{"compound": "C2H5 adsorbed on W(110)", "method": "rev-vdW-DF2", "closest C(ads)–W(surf) contact [Å]": 2.27, "closest H(ads)–W(surf) contact [Å]": 2.07, "max. C-H bond length (adsorbate) [Å]": 1.16, "C–C bond length in the adsorbate [Å]": 1.52}